We ran r2SCAN+rVV10 on Pt6Pd4Si5 [C2] and found that its electronic density of states near the Fermi level (within about 0.4 eV) is 0.320 states/eV per atom. When a neutral Te vacancy (site 3 of 4) in triclinic Mo$_{3}$VSe$_{4}$Te$_{4}$ [P1] (24-atom cell) is calculated with HSE06, the electronic density of states near the Fermi level (within about 0.4 eV) is 0.171 states/eV per atom, the spin polarization P close to the Fermi level is -17.02 %, the total spin magnetic moment of the cell is 1.5 μ_B and the largest atomic spin magnetic moment is 1.462 μ_B. We ran BLYP on Mn at the Mg position in cubic MgSc$_{3}$S [Pm$\bar{3}$m] (1 in 8) (remark: doubtful) and found that its electronic density of states near the Fermi level (within about 0.4 eV) is 0.917 states/eV per atom. When a neutral Pt vacancy in L12 PtCu$_{3}$ (32-atom cell) is calculated with PBEsol, the electronic density of states near the Fermi level (within about 0.4 eV) is 0.459 states/eV per atom. We ran OFR2 on Pt at the Fe position in L12 Fe$_{3}$Ga [Pm$\bar{3}$m] (16.7% Pt) and found that its electronic density of states near the Fermi level (within about 0.4 eV) is 0.544 states/eV per atom, its spin polarization P close to the Fermi level is -55.83 %, its total spin magnetic moment of the cell is 12.18 μ_B and its largest atomic spin magnetic moment is 2.523 μ_B. When vanadium at the Nb position (next to 2 Hf, 10 Nb and 2 Ti) in orthorhombic HfTiNb$_{6}$ [Cmmm] (1 in 24) is calculated with HSE06, the electronic density of states near the Fermi level (within about 0.4 eV) is 1.214 states/eV per atom. We ran PBEsol on a neutral Rh vacancy in cubic RhCuAl$_{2}$ [Fm$\bar{3}$m] (32-atom cell) and found that its electronic density of states near the Fermi level (within about 0.4 eV) is 0.378 states/eV per atom. When Co at the Al position in L12 trinickel aluminide (1 in 8) is calculated with r²SCAN, the electronic density of states near the Fermi level (within about 0.4 eV) is 0.654 states/eV per atom, the spin polarization P close to the Fermi level is -59.20 %, the total spin magnetic moment of the cell is 10.93 μ_B and the largest atomic spin magnetic moment is 2.207 μ_B.